DFT results

model 2 of the a-SiO₂/a-InGaZnO₄ interface with a nearby oxygen vacancy, 0.5 Å into the amorphous InGaZnO4 from interface 2, total charge 0, reaction: among the atoms of the O vacancy + H2, a step that breaks In-Si, Zn-O and H-H and forms In-O, In-O, In-O, In-H, Zn-O, Zn-O and Si-H by HISS (remark: one path at one site in one model; not checked against measurements) -> relative energy of the initial state (zero: separated neutral site and H₂ gas molecule) 0.40 eV, FS energy referenced to the separated reactants, neutral site and gas-phase H₂ -0.57 eV
an O vacancy near the interface of amorphous Al2O3 on amorphous InGa3Zn2O8, 1.1 Å into the amorphous InGa3Zn2O8 from interface 1, total charge 0, reaction: the O vacancy + H2 → 2 H on its cations by HISS (remark: one path at one site in one model; not checked against measurements) -> relative energy of the initial state (zero: separated neutral site and H₂ gas molecule) 0.37 eV, transition-state energy relative to the isolated neutral site and gas-phase H₂ 1.15 eV, FS energy referenced to the separated reactants, neutral site and gas-phase H₂ -0.89 eV
O vacancy near the amorphous HfO₂/amorphous Al₂O₃ interface, 0.9 Å into the amorphous Al2O3 from interface 1, total charge 0, reaction: the O vacancy + H2 → 2 H on its cations by r2SCAN+rVV10 (remark: one path at one site in one model; not checked against measurements) -> relative energy of the initial state (zero: separated neutral site and H₂ gas molecule) 0.58 eV, transition-state energy relative to the isolated neutral site and gas-phase H₂ 0.74 eV
O vacancy near the interface of HfO₂/SiO₂ on the (110) surface of Si, 1.2 Å into the amorphous SiO2 from interface 1, the upper (110) face of Si against SiO2, total charge 0, reaction: Si-Si + H2 → Si-H + H-Si by r2SCAN+rVV10 (remark: one path at one site in one model; not checked against measurements) -> relative energy of the initial state (zero: separated neutral site and H₂ gas molecule) 0.38 eV, transition-state energy relative to the isolated neutral site and gas-phase H₂ 1.72 eV, FS energy referenced to the separated reactants, neutral site and gas-phase H₂ -0.83 eV
an O vacancy near the interface of amorphous Al2O3 on bixbyite In2O3(001), 0.0 Å into the bixbyite In2O3 from interface 1, total charge 0, reaction: the O vacancy + H2 → 2 H on its cations by RPBE (remark: one path at one site in one model; not checked against measurements) -> relative energy of the initial state (zero: separated neutral site and H₂ gas molecule) 0.65 eV, transition-state energy relative to the isolated neutral site and gas-phase H₂ 1.56 eV, FS energy referenced to the separated reactants, neutral site and gas-phase H₂ 0.79 eV
regular Si-N bond near the interface of nitrided SiO2 on 4H-SiC(11-20), 0.8 Å into the 4H-SiC from interface 1, total charge 0, reaction: Si-N + H2 → Si-H + H-N by hybrid DFT (HSE06) (remark: one path at one site in one model; not checked against measurements) -> relative energy of the initial state (zero: separated neutral site and H₂ gas molecule) 0.30 eV, transition-state energy relative to the isolated neutral site and gas-phase H₂ 2.33 eV, FS energy referenced to the separated reactants, neutral site and gas-phase H₂ 1.34 eV
regular Zn-O bond near the a-HfO₂/a-InGa₃Zn₂O₈ interface, 0.2 Å into the amorphous InGa3Zn2O8 from interface 2, total charge 0, reaction: Zn-O + H2 → Zn-H + H-O by r2SCAN+rVV10 (remark: one path at one site in one model; not checked against measurements) -> relative energy of the initial state (zero: separated neutral site and H₂ gas molecule) 1.28 eV, transition-state energy relative to the isolated neutral site and gas-phase H₂ 1.40 eV, FS energy referenced to the separated reactants, neutral site and gas-phase H₂ 0.67 eV
an O vacancy near the interface of amorphous HfO2 on amorphous SiO2, 1.5 Å into the amorphous SiO2 from interface 1, total charge 0, reaction: the O vacancy + H2 → 2 H on its cations by r2SCAN+rVV10 (remark: one path at one site in one model; the H2 is bound to the site; not checked against measurements) -> relative energy of the initial state (zero: separated neutral site and H₂ gas molecule) -0.07 eV, transition-state energy relative to the isolated neutral site and gas-phase H₂ 0.06 eV, FS energy referenced to the separated reactants, neutral site and gas-phase H₂ -0.75 eV
regular Zn-O bond near the a-HfO₂/a-In₃GaZn₂O₈ interface, 0.9 Å into the amorphous HfO2 from interface 1, total charge 0, reaction: Zn-O + H2 → Zn-H + H-O by DFT (r2SCAN) (remark: one path at one site in one model; the bonds that change differ from those named; not checked against measurements) -> relative energy of the initial state (zero: separated neutral site and H₂ gas molecule) 0.31 eV, transition-state energy relative to the isolated neutral site and gas-phase H₂ 1.38 eV, FS energy referenced to the separated reactants, neutral site and gas-phase H₂ 0.52 eV
an O vacancy near the interface of amorphous Al2O3 on amorphous In3GaZn2O8, 1.4 Å into the amorphous Al2O3 from interface 2, total charge 0, reaction: the O vacancy + H2 → 2 H on its cations by r2SCAN+rVV10 (remark: one path at one site in one model; the reactants have a lower arrangement; not checked against measurements) -> relative energy of the initial state (zero: separated neutral site and H₂ gas molecule) 0.64 eV
a regular Hf-O bond near the interface of amorphous HfO2 on amorphous InGaZnO4, 2.4 Å into the amorphous HfO2 from interface 1, total charge 0, reaction: among the atoms of Hf-O + H2, a step that breaks O-H, Hf-H, Hf-O, Hf-H, Hf-O, Hf-O, Hf-O and Hf-O and forms Zn-O, O-Hf, O-H, Hf-O, Hf-O, Hf-O and O-H by HISS (remark: one path at one site in one model; an end point may not be fully relaxed; not checked against measurements) -> relative energy of the initial state (zero: separated neutral site and H₂ gas molecule) 1.20 eV
an O vacancy near the interface of amorphous HfO2 on amorphous InGaZn4O7, 0.9 Å into the amorphous InGaZn4O7 from interface 2, total charge 0, reaction: the O vacancy + H2 → 2 H on its cations by HISS (remark: one path at one site in one model; an end point may not be fully relaxed; not checked against measurements) -> relative energy of the initial state (zero: separated neutral site and H₂ gas molecule) 0.68 eV, FS energy referenced to the separated reactants, neutral site and gas-phase H₂ 0.14 eV